Computed values

With r²SCAN, we obtain for the (100) surface plane of LaRhPdSi2 (I-4m2) (8.3 Å slab) a mean nearest-neighbor separation of 2.501 angstrom, a height difference between the highest and lowest nuclei in the film of 6.611 angstrom and a shortest interatomic contact of 2.337 angstrom.
Calculations on the (001) surface plane of RbPO3 (rubidium metaphosphate) (P21/c) (12.0 Å slab) with HSE yield a mean nearest-neighbor separation of 1.789 angstrom, a height difference between the highest and lowest nuclei in the film of 10.19 angstrom and a shortest interatomic contact of 1.474 angstrom.
With GGA-PBEsol, we obtain for the (110) surface plane of Rb2CuCl2Br2 (Cmce) (9.8 Å slab) a mean nearest-neighbor separation of 2.599 angstrom, a height difference between the highest and lowest nuclei in the film of 9.212 angstrom and a shortest interatomic contact of 2.237 angstrom.
Calculations on the (100) surface of CaBiO2I (I4mm) (6.0 Å film) with HSE yield a mean nearest-neighbor separation of 2.398 angstrom, a height difference between the highest and lowest nuclei in the film of 4.315 angstrom and a shortest interatomic contact of 2.072 angstrom.
With GGA-PBEsol, we obtain for a (10-10)-cut slab of Y3Sb2Te (~11 Å slab cut parallel to {211} of the cubic parent structure, with Lu occupying the outermost Y sites) a mean nearest-neighbor separation of 2.946 angstrom, an out-of-plane distance between the outermost atoms of 10.12 angstrom and a nearest-neighbour separation between a substitutional atom and the host film of 2.807 angstrom.
Calculations on the (100) surface plane of Rh2Si (Pnma) (8.0 Å slab) with r²SCAN yield a mean nearest-neighbor separation of 2.419 angstrom, a height difference between the highest and lowest nuclei in the film of 7.475 angstrom and a shortest interatomic contact of 2.396 angstrom.
With r²SCAN, we obtain for the (001) surface plane of Mn2Fe5 (P-1) (12.3 Å slab) a mean nearest-neighbor separation of 2.471 angstrom, a height difference between the highest and lowest nuclei in the film of 12.57 angstrom and a shortest interatomic contact of 2.407 angstrom.
With GGA-PBEsol, we obtain for a (001)-cut slab of Ir2Ni (~12 Å slab cut parallel to {110} of the cubic parent structure, with Rh occupying the outermost Ir sites) a mean nearest-neighbor separation of 2.534 angstrom, an out-of-plane distance between the outermost atoms of 10.20 angstrom and a nearest-neighbour separation between a substitutional atom and the host film of 2.473 angstrom.
Calculations on the (11-20) surface plane of MgZr2N (R3m) (8.2 Å slab) with r²SCAN yield a mean nearest-neighbor separation of 2.390 angstrom, a height difference between the highest and lowest nuclei in the film of 6.558 angstrom and a shortest interatomic contact of 2.074 angstrom.
With HSE, we obtain for the (11-20) surface of SrPtWO6 (P312) (7.9 Å film) a mean nearest-neighbor separation of 1.893 angstrom, a height difference between the highest and lowest nuclei in the film of 7.626 angstrom and a shortest interatomic contact of 1.737 angstrom.
Calculations on the (010) surface of TaMoN (Cm) (4.4 Å film) with r²SCAN yield a mean nearest-neighbor separation of 2.014 angstrom, a height difference between the highest and lowest nuclei in the film of 3.147 angstrom and a shortest interatomic contact of 1.924 angstrom.
With r²SCAN, we obtain for the (010) surface of Sr2PtZn (Amm2) (6.7 Å film) a mean nearest-neighbor separation of 2.819 angstrom, a height difference between the highest and lowest nuclei in the film of 4.913 angstrom and a shortest interatomic contact of 2.525 angstrom.
Calculations on the (100) surface of Cd3SnSe4 (I-42m) (12.5 Å film) with HSE yield a mean nearest-neighbor separation of 2.578 angstrom, a height difference between the highest and lowest nuclei in the film of 12.02 angstrom and a shortest interatomic contact of 2.488 angstrom.
Calculations on the (10-11) surface plane of Li3In2 (R-3m) (11.7 Å slab) with GGA-PBEsol yield a mean nearest-neighbor separation of 2.854 angstrom, a height difference between the highest and lowest nuclei in the film of 11.50 angstrom and a shortest interatomic contact of 2.782 angstrom.
With r²SCAN, we obtain for the (10-10) surface plane of Hf6PtTe2 (P-62m) (6.6 Å slab) a mean nearest-neighbor separation of 2.830 angstrom, a height difference between the highest and lowest nuclei in the film of 4.704 angstrom and a shortest interatomic contact of 2.625 angstrom.
Calculations on the (101) surface of FeIr5In4 (P4/mmm) (11.9 Å film) with GGA-PBEsol yield a mean nearest-neighbor separation of 2.628 angstrom, a height difference between the highest and lowest nuclei in the film of 11.29 angstrom and a shortest interatomic contact of 2.433 angstrom.